DFT results

We ran PBEsol on orthorhombic Co<sub>3</sub>Cu<sub>3</sub>Sn<sub>2</sub> (space group Pmmm) (remark: doubtful) and found that its total magnetic moment per atom is 0.2 μB/atom.

When neutral V<sub>La</sub> (3-fold site) in orthorhombic La<sub>5</sub>Si<sub>2</sub>Te (space group Fmmm) (cell size N<sub>atoms</sub> = 32) is calculated with HSE06, the DOS within ~0.4 eV of E<sub>F</sub> is 0.824 states/eV per atom.

When trigonal Ru<sub>11</sub>Rh<sub>3</sub> (space group P3m1) is calculated with HSE03, the DOS within ~0.4 eV of E<sub>F</sub> is 0.762 states/eV per atom.

We ran vdW-DF3-opt1 on the (010) monoclinic Ge<sub>2</sub>Si<sub>2</sub>C surface (space group Cm) (film thickness 7.2 Å) (remark: doubtful: it includes the strain energy of another functional's geometry) and found that its surface energy per unit area is 1.4 J/m^2.

We ran MS0 on a two-dimensional structure of monoclinic Ga<sub>2</sub>TeSe (space group C2/m) (number of layers: 2) and found that its hole effective mass (harmonic mean over directions) is 1.997 mₑ.

When a neutral Ni-on-Al antisite in UNi4Al (space group F-43m) (24-atom cell, from the pure elements) is calculated with r²SCAN, the formation enthalpy is 0.1 eV.

We ran SevenNet-l3i5 (machine-learned potential) on Cl substituting for O (next to 3 Ir) in TiIr3O8 (space group R-3) (1 in 16) and found that its energy of substitution is 2.2 eV.

We ran LDA on a sheet of Mg3Sn5O8 (space group Cmm2) (2 layers) and found that its hole effective mass (harmonic mean over directions) is 1.073 mₑ.

We ran WC on the Cd_Cu defect in SnHgCu₂Te₄ (space group I4̄2m, tetragonal) (1 of 8 replaced) and found that its calculated highest occupied to lowest unoccupied eigenvalue gap is 0.000 eV.

When the (11-20) rhombohedral AgSnBi surface (space group R-3m) (film thickness 9.0 Å) is calculated with N12, the DOS within ~0.2 eV of E<sub>F</sub> is 0.467 states/eV per atom.

We ran r2SCAN+D3(BJ) on monoclinic Pd<sub>7</sub>Cu<sub>3</sub> (space group C2/m) and found that its DOS within ~0.4 eV of E<sub>F</sub> is 0.938 states/eV per atom.

When the (010) monoclinic SrSbS<sub>2</sub>I surface (space group P2<sub>1</sub>/m) (film thickness 13.1 Å) is calculated with PBEsol, the E<sub>vac</sub> − E<sub>VBM</sub> is 5.0 eV.